DFT results

Within DFT-r2SCAN, the (2 1 0) face of orthorhombic Gd2TiO5 (remark: with the H2O split) is found to have a H2O adsorption energy at a metal or metalloid cation site of -1.35 eV and an E_ads(H2O) − E_ads(NH3) on a metal or metalloid ion of -0.28 eV.
Within r²SCAN+U, the (0 0 1) face of orthorhombic LaTiO3 (Pnma, no. 62) (remark: with the H2O split) is found to have a H2O adsorption energy at a metal or metalloid cation site of -1.95 eV and an E_ads(CO) − E_ads(H2O) on a metal or metalloid ion of 0.69 eV.
The (1 0 0) face of spinel MnFe2O4 (Fd-3m, no. 227) (on: cation) was studied in r²SCAN+U, where its H2O adsorption energy at a metal or metalloid cation site equals -1.22 eV.
Within DFT-r2SCAN, the (1 1 1) face of SrTeO4 (Pbcn, no. 60) is found to have a H2O adsorption energy at a metal or metalloid cation site of -1.04 eV, a CO adsorption energy at a metal or metalloid cation site of -0.30 eV and an E_ads(CO) − E_ads(H2O) on a metal or metalloid ion of 0.74 eV.
Within DFT-r2SCAN, the (0 0 1) face of Ba2HoTaO6 (I4/m, no. 87) (remark: with the H2O split) is found to have a H2O adsorption energy at a metal or metalloid cation site of -1.59 eV and an E_ads(CO) − E_ads(H2O) on a metal or metalloid ion of 1.14 eV.
Within r²SCAN+U, the (110) surface of α-MnMoO4 (C2/m) is found to have a H2O adsorption energy at a metal or metalloid cation site of -0.59 eV, a NH3 adsorption energy at a metal or metalloid cation site of -0.80 eV and an E_ads(H2O) − E_ads(NH3) on a metal or metalloid ion of 0.21 eV.
Within r²SCAN+U, the (01-12) face of Mn3WO6 (R-3, no. 148) (on: cation) (remark: with the H2O split) is found to have a H2O adsorption energy at a metal or metalloid cation site of -1.75 eV and an E_ads(CO) − E_ads(H2O) on a metal or metalloid ion of 1.19 eV.
Within r²SCAN+U, the (1 1 0) face of KGe2VO6 (C2/c, no. 15) (on: cation) is found to have a H2O adsorption energy at a metal or metalloid cation site of -0.34 eV, a NH3 adsorption energy at a metal or metalloid cation site of -0.23 eV and an E_ads(H2O) − E_ads(NH3) on a metal or metalloid ion of -0.11 eV.
The (010) surface of Ga2GeO5 (P-1) (on: cation) was studied in DFT-r2SCAN, where its H2O adsorption energy at a metal or metalloid cation site equals -1.10 eV, its NH3 adsorption energy at a metal or metalloid cation site equals -1.30 eV and its E_ads(H2O) − E_ads(NH3) on a metal or metalloid ion equals 0.20 eV.
Within DFT-r2SCAN, the (2 1 0) face of BaCrO4 (Pnma, no. 62) is found to have a H2O adsorption energy at a metal or metalloid cation site of -0.67 eV, a NH3 adsorption energy at a metal or metalloid cation site of -0.67 eV and an E_ads(H2O) − E_ads(NH3) on a metal or metalloid ion of 0.01 eV.
Within r²SCAN+U, the (100) surface of NaV2O4 (C2/c) is found to have a H2O adsorption energy at a metal or metalloid cation site of -1.02 eV, a NH3 adsorption energy at a metal or metalloid cation site of -0.80 eV and an E_ads(H2O) − E_ads(NH3) on a metal or metalloid ion of -0.22 eV.
The (42-1) surface of Gd2MoO6 (C2/c) was studied in r²SCAN+U, where its H2O adsorption energy at a metal or metalloid cation site equals -1.41 eV, its NH3 adsorption energy at a metal or metalloid cation site equals -1.26 eV and its E_ads(H2O) − E_ads(NH3) on a metal or metalloid ion equals -0.14 eV.
The (210) surface of V3BO6 (Pnma) was studied in r²SCAN+U, where its H2O adsorption energy at a metal or metalloid cation site equals -1.33 eV, its NH3 adsorption energy at a metal or metalloid cation site equals -1.51 eV and its E_ads(H2O) − E_ads(NH3) on a metal or metalloid ion equals 0.18 eV.
Within DFT-r2SCAN, the (001) surface of Ba3SrCa2W2O12 (P1) (remark: with the H2O split) is found to have a H2O adsorption energy at a metal or metalloid cation site of -2.02 eV.
The (1 0 0) face of Bi2ZnB2O7 (Pba2, no. 32) was studied in DFT-r2SCAN (remark: with the H2O split), where its H2O adsorption energy at a metal or metalloid cation site equals -0.76 eV.
Within r²SCAN+U, the (0 1 0) face of SnV3O9 (Cc, no. 9) is found to have a H2O adsorption energy at a metal or metalloid cation site of -1.14 eV, a CO adsorption energy at a metal or metalloid cation site of -0.61 eV and an E_ads(CO) − E_ads(H2O) on a metal or metalloid ion of 0.52 eV.